DFT results

Compound & Case & Method & Remark & Core-level P 2p3/2 binding energy (from the valence band maximum of Si, calibrated to one measured line) [eV] \\
\hline
Al$_2$O$_3$ film on the Si(001) substrate & added P atom (bonded to 3 Si at 2.27 to 2.31 Å; 0.7 Å into the Si from the interface) at a Si dangling bond (backed by three Si) with P in place of the Si (charge 0; 0.7 Å into the Si from the interface) in a stack & PBEsol ΔSCF on HSE06 geometries & atoms' shifts narrowly missed their lab check; one small model of the interface & 128.85 \\